DFT-r2SCAN predicts that Mo2RhPt5 [Amm2, no. 38] has an electronic density of states N(EF) with SO coupling of 0.63 per eV per atom.
DFT-r2SCAN predicts that Rh2PtGe [Cmcm, no. 63] has an electronic density of states N(EF) with SO coupling of 0.91 per eV per atom.
DFT-r2SCAN predicts that BaAu5Ga2 [Pnma, no. 62] has an electronic density of states N(EF) with SO coupling of 0.32 per eV per atom.
DFT-r2SCAN gives SrIrPdSn2 [P4/nmm] an electronic density of states N(EF) with SO coupling of 0.51 per eV per atom.
DFT-r2SCAN predicts that ZrRh4Sn6 [I-42m, no. 121] has an electronic density of states N(EF) with SO coupling of 0.40 per eV per atom.
DFT-r2SCAN predicts that Ba4Sn9Bi3 [P63/mmc] has an electronic density of states N(EF) with SO coupling of 0.47 per eV per atom.
r²SCAN+rVV10 predicts that La4BiNTe [Cmcm] has an electronic density of states N(EF) with SO coupling of 0.60 per eV per atom.
DFT-r2SCAN predicts that CaAu4Ga2 [I4/mmm, no. 139] has an electronic density of states N(EF) with SO coupling of 0.31 per eV per atom.
DFT-r2SCAN predicts that HfIn [P4/mmm, no. 123] has an electronic density of states N(EF) with SO coupling of 0.54 per eV per atom.
DFT-r2SCAN gives Ru2HfAl [P4/mmm, no. 123] an electronic density of states N(EF) with SO coupling of 0.50 per eV per atom and a cohesive energy with SOC of 6.26 eV per atom.
r²SCAN+rVV10 gives AgBiAuSe3 [P2_1/m, no. 11] an electronic density of states N(EF) with SO coupling of 0.49 per eV per atom.
DFT-r2SCAN gives ScRuPtAl [Pmmm, no. 47] an electronic density of states N(EF) with SO coupling of 0.17 per eV per atom and a cohesive energy with SOC of 5.73 eV per atom.